crystal; symmetry; method; remark; formation energy per atom [eV/atom]
ordered ZnS₀.₅Se₀.₂₅Te₀.₂₅; Aem2; DFT-PBEsol; doubtful: it relaxed to a cell whose proportions differ from the given one's by over 8%; -0.6
Cd₄LaZn; Pmma; DFT-r2SCAN; doubtful: it includes the strain energy of another functional's geometry; -0.3